First-principles data

PBEsol predicts that the orthorhombic PdNiGeSi (010) surface (Pmc21) (18.2-Å-thick slab) has a work function of 4.38 eV.